Calculated properties

Calculations on an isolated Mo adatom on Mo(110) with 0.25 ML of Sb substituted into the surface layer with r2SCAN+rVV10 (remark: the added element's arrangement is assumed) yield a shortest adatom–Mo bond length at the global-minimum site of 2.38 Å, a Δz from the clean surface's topmost atom, at the most stable binding site of 1.26 Å, a Bader charge in the most favourable adsorption site of -0.02 e and a magnitude of the adatom's Hirshfeld magnetic moment (spin only) at the lowest-energy site of 0.00 Bohr magnetons.